Within DFT-r2SCAN, a (0 0 1)-oriented Th₂CeO₆ surface in Immm (5.8 Å thick) is found to have a surface energy of 1.5 J/m².

a (0 1 0)-oriented NiCu₂ surface in Immm (7.0 Å thick) was studied in DFT-PBEsol, where its surface energy equals 2.2 J/m².

Within MS2, a (0 1 0)-oriented GaAlAs₂ surface in Cm (4.0 Å thick) (remark: doubtful: it includes the strain energy of another functional's geometry) is found to have a surface energy of 0.7 J/m².

Within RPBE, a (0 0 1)-oriented GeSiO₄ surface in P2/c (7.0 Å thick) (remark: doubtful: it includes the strain energy of another functional's geometry) is found to have a surface energy of 0.9 J/m².